[SevenNet-l3i5+D3(BJ) (machine-learned potential)] rhombohedral Sb₈S₉ (space group R3̄m), -2.4% [11̄00] uniaxial strain: energy relative to the unstrained cell = 1.696 meV/atom, uniaxial stress, positive in tension = -0.897 GPa